Simulation summary

| crystal | space group | system | method | remark | result |
|---|---|---|---|---|---|
| neutral B atom interacting with a neutral As atom in vacuum | - | lowest electronic state found, spin-unrestricted | scalar-relativistic r2SCAN | - | net number of unpaired spins (0.4 Å apart) 0.00; net number of unpaired spins (0.45 Å apart) 0.00; net number of unpaired spins (0.5 Å apart) 0.00; net number of unpaired spins (0.6 Å apart) 0.00; net number of unpaired spins (0.7 Å apart) 0.00; net number of unpaired spins (0.8 Å apart) 0.00 |
| gas-phase reaction Pt(acac)2 + HF → PtF(acac) + Hacac | - | acac: acetylacetonato | ωB97M(2)//PBE0-D3(BJ) | not checked against measurements; the saddle lies below the separated products; a lower saddle may have been missed; the barrier from the reactants' complex may be much higher | activation enthalpy at 298 K (one step, from separated reactants) 109.0 kJ/mol |
| Si(001)(2×1)-H | - | band of the bend of SiH bonded to three Si (mixed with the rock of BH2 bonded to Ge and Si; the lower in wavenumber of 2 such; one mode per cell) at the reacting site after the step BH3(g) + H* → BH2* + H2(g) (at a surface Ge atom next to Si), 2.4 nm² cell | r2SCAN+rVV10 | the product may have lower forms | harmonic wavenumber 609 cm-1; harmonic wavenumber with D in place of H 459 cm-1 |
| rock salt TiC | - | He_{i}, in the lowest form on its migration path | RPBE | not checked against measurements | lowest principal value of the elastic dipole (positive if it expands the crystal) 8.5 eV; middle principal value of the elastic dipole (positive if it expands the crystal) 10.9 eV; highest principal value of the elastic dipole (positive if it expands the crystal) 10.9 eV |
| neutral Re atom interacting with a neutral Au atom in vacuum | - | lowest electronic state found, spin-unrestricted | scalar-relativistic r2SCAN | - | expectation value of S² (0.45 Å apart) 0.00; expectation value of S² (0.5 Å apart) 2.01; expectation value of S² (0.6 Å apart) 2.01; expectation value of S² (0.7 Å apart) 6.01; expectation value of S² (0.8 Å apart) 6.01; expectation value of S² (0.9 Å apart) 6.01 |
| amorphous 1:2:1 indium-gallium-zinc oxide | - | Ga atom (bonded to 5 O at 1.83 to 2.25 Å), defect-free, quenched sample 3 | r2SCAN with semicore states | such values missed their lab check; a learned potential made the glass | quadrupole coupling C_Q of ⁷¹Ga -27.6 MHz |
| low-density amorphous structure of InGaZnO4 at 4.75 grams per cubic centimetre | - | Zn atom (bonded to 4 O; 3.64 Å from the defect) at interstitial H (charge -1; as H on metal; nearest metals Ga at 1.7 Å, Zn at 1.7 Å, Zn at 3.4 Å, In at 3.6 Å and Zn at 3.6 Å) | r2SCAN meta-GGA | such values missed their lab check; a learned potential made the glass; usually not the lowest form at this charge | quadrupole coupling C_Q of ⁶⁷Zn -8.0 MHz; field-gradient asymmetry η 0.39 |
| substitutional chlorine impurity (Cl_O) in amorphous Ga2O3 | - | at an O site originally bonded to Ga at 1.79 Å, Ga at 1.86 Å, Ga at 1.98 Å | r2SCAN meta-GGA | a learned potential made the glass; not checked against measurements; one site in one model; the ion has left its site, so it's more like an interstitial near a neutral vacancy; includes a lasting rearrangement of the glass | transition level below conduction band (+1/-1) 0.11 eV |
| hydroxyl-covered monoclinic ZrO2(-111) with a bridging OH density of 4.5 × 10¹⁴ cm⁻² | - | O atom (in C5H7O2; bonded to C, and to 2 Zr of the surface) of reacted acetylacetone (enol) (split into C5H7O2 (on Zr) and H (on O)), coverage 0.75 per nm² | r2SCAN ΔSCF on r2SCAN+rVV10 geometries | not checked against measurements; other products may be lower | core-level O 1s binding-energy shift (relative to O bonded to C in gaseous Hacac) -0.76 eV; initial-state part of the O 1s shift (relative to O bonded to C in gaseous Hacac) 0.80 eV; final-state (screening) part of the O 1s shift (relative to O bonded to C in gaseous Hacac) -1.56 eV |
| a shorted capacitor of polar (Pca21) Hf0.5Zr0.5O2 (111) between Ru(0001) electrodes | - | 6 cation planes thick, ordered alloy, at -2% biaxial strain, hcp Ru strained to fit the film, abrupt single-domain model, polarization counted from cubic fluorite | r2SCAN+rVV10 | not checked against measurements | out-of-plane zero-field polarization of the structure in the film's middle (counted from cubic fluorite) 38.6 μC/cm²; electric displacement field in the film's middle 39.3 μC/cm²; out-of-plane strain in the film's middle (relative to the bulk at the same in-plane lattice) 0.0 %; mean out-of-plane polar cation-anion offset in the bulk 0.19 Å |
| amorphous 3:2:1 indium-gallium-zinc oxide | - | In atom (bonded to 6 O; 3.69 Å from the defect) at an O vacancy holding one H (charge +1; as H on metal; the missing O was bonded to 3 In and 1 Ga; nearest metals In at 1.9 Å, In at 2.2 Å, In at 2.6 Å, Ga at 2.7 Å and In at 3.8 Å) | HSE06 on r2SCAN geometries | such values missed their lab check, which had only other elements; a learned potential made the glass | quadrupole coupling C_Q of ¹¹⁵In 148 MHz |
| gas-phase dissociation CF3CH=CHF⁺ → CF3CCHF + H⁺ | - | parent molecule: (E)-1,3,3,3-tetrafluoropropene | ωB97M-V//ωB97X-D3(BJ) | not checked against measurements | dissociation energy at 0 K 7.78 eV |
| gas-phase dissociative electron attachment e⁻ + SiBr(NMe2) → SiBr + NMe2⁻ | - | - | ωB97M-V//ωB97X-D3(BJ) | not checked against measurements | thermochemical threshold energy at 0 K 3.57 eV |
| GaP(110) (clean surface) | - | reaction Al(CH3)3(g) → Al(CH3)2* + CH3* (dissociative adsorption; Al(CH3)2 goes to the P atom and CH3 to the Ga atom) at two bonded surface atoms (bare Ga and bare P), 1.25 nm² cell | r2SCAN+rVV10 | - | change in the cell's outward dipole (at the transition state, from the surface before the step) 0.26 e Å; change in the cell's outward dipole (with the products adsorbed, from the surface before the step) 0.31 e Å |
| WOF4 | I4, tetragonal | - | optB88-vdW//rev-vdW-DF2 | not checked against measurements; has imaginary modes | harmonic enthalpy of formation at 298 K (from solid W and O2 gas at 1 bar and F2 gas at 1 bar) -2.753 eV/atom |
| gaseous Mn(O2CH)2 | - | name: bis(formato)manganese | PBE0-D3(BJ)//ωB97X-D3(BJ) | not checked against measurements | vertical ionization energy 10.14 eV; adiabatic ionization energy 8.72 eV |
| Cu(111) (clean surface) | - | ordered monolayer of the carboxylic acid C7H5F9O2 (R-COOH → RCOO* + ½ H2, R = 1H,1H,2H,2H-perfluorohexyl), 3.64 molecules per nm², 2 per cell | optB88-vdW on rev-vdW-DF2 geometries | not checked against measurements; noisy by about 0.05 eV | work function of the uncoated surface 5.06 eV |
| amorphous indium-zinc oxide (5:1 In:Zn) | - | O atom (neighbours In at 2.08 Å (which has 5 O), In at 2.21 Å (6 O), In at 2.28 Å (6 O), In at 2.61 Å (5 O); 3.07 Å from the defect) at an O vacancy holding one H (charge +1; as H on metal; the missing O was bonded to 3 In; nearest metals In at 2.1 Å, In at 2.3 Å, In at 2.5 Å, In at 3.1 Å and In at 3.2 Å) | r2SCAN meta-GGA | such values missed their lab check; a learned potential made the glass | quadrupole coupling C_Q of ¹⁷O -1.73 MHz; field-gradient asymmetry η 0.64 |
| pristine W(110) after an uptake of 4.7 H atoms nm⁻² | - | recoil ejection of H from the surface, kick along the outward normal to the H atom, which has 3 H-W bonds to the surface and is outermost, 0.85 nm² cell at 0 K | r2SCAN molecular dynamics | this method missed its lab check on differences between elements' cohesive energies | threshold recoil energy 3.24 eV; ratio of the threshold recoil energy to the frozen-atom removal energy 1.02 |
| an isolated pair of neutral K and Tl atoms | - | lowest electronic state found, relative to the separate atoms | scalar-relativistic MP2 | not checked against measurements; lacks spin-orbit coupling, which matters here | interaction energy (1 Å apart) 179.2 eV; interaction energy (1.1 Å apart) 120.2 eV; interaction energy (1.2 Å apart) 82.02 eV; interaction energy (1.3 Å apart) 56.69 eV; interaction energy (1.4 Å apart) 39.59 eV; interaction energy (1.5 Å apart) 27.91 eV |
| N dangling bond bonded to three Ga, close to the interface of Si3N4 on polar GaN faces | - | 1.0 Å into the GaN from interface 2, the N face, (000-1), of GaN against Si3N4, Fermi level at the VBM of GaN, against H2 molecules | HSE06 hybrid DFT | one site in one model; not checked against measurements | formation energy from the H-passivated site (charge 0) 2.48 eV; formation energy from the H-passivated site (charge -1) 3.85 eV |
| H in place of O at the 180° domain wall on (010) in polar orthorhombic (Pca21) HfO2 | - | with the tetragonal pattern reversed and the polar layers in register, which is locally Pbca, charge +1, defect at (0.25, 0.25, 0.25) of the non-polar parent's cell, 4-fold O site, one defect per 53 Å² of wall | r2SCAN+rVV10 | not checked against measurements; uncorrected for its images' field, which can attract the wall | binding energy to the wall (positive if they attract) -0.001 eV; size of its energy difference between the two domains 0.000 eV |
| clean rutile SnO2(110) | - | Cl atom (in ClMoO2; bonded to Mo, and to Sn of the surface) of the adsorbed product of the step MoO2Cl2 → MoO2Cl* + Cl*, coverage 0.78 per nm² | r2SCAN ΔSCF on r2SCAN+rVV10 geometries | its lab check passed, but had no case like this; the product may have lower forms | core-level Cl 2p3/2 binding energy (from the vacuum level of the adsorbate-free surface, calibrated to one measured line) 205.49 eV |
| initially bare bixbyite Y2O3(111) surface at an adsorbed HCl coverage of 4.6 nm⁻² | - | 1.94 nm² cell | rev-vdW-DF2//r2SCAN+rVV10 | a rebuilt layer, which a real surface needn't reach | shift of the vacuum level from the unmodified surface (against the potential deep in the slab) 0.66 eV |